DFT (r2SCAN) gives CoPt (space group C2/m) a cobalt electric field gradient (Vzz) of 1.65 ×10²¹ V/m², an asymmetry parameter of the electric field gradient at Co of 0.92, an abs(CQ) for Co of 16.7 MHz and a Co NQR frequency ν_NQR (highest line) of 3.26 MHz.

DFT (r2SCAN) predicts that RaBiO(BO3) (space group Pnma) has a calculated Eg (direct) of 4.21 eV and a calculated band gap with SOC of 3.94 eV.

r2SCAN+rVV10 predicts that C12H6MnN2O4 (space group C2/c) has an electron effective mass of 5.30 m₀.

DFT (r2SCAN) predicts that HfTaB4 (space group Immm) has a real dielectric function ε1(633 nm) of -7.8 and an imaginary part of the dielectric function at 633 nm of 15.